## Mn2Sr2OTe2F2 [I4/mmm, no. 139], uniaxially strained by -1.5% along [110]
DFT-HSE06 results
net magnetization: 0.00 Bohr magnetons per atom

## GaTaO4 [C2/m]
DFT-PBEsol results
remark: without LO-TO splitting
top zone-centre optical mode: 922 cm-1

## WNb2C3 [Cm]
PET-MAD-S 1.6 (machine-learned potential) results
softest optical mode frequency at q = 0 (negative if unstable): 147.3 cm-1

## PtV [P4/mmm, no. 123], biaxial ε∥ = +4.5%, (100) plane
DFT-PBEsol results
softest optical mode frequency at q = 0 (negative if unstable): 129.0 cm-1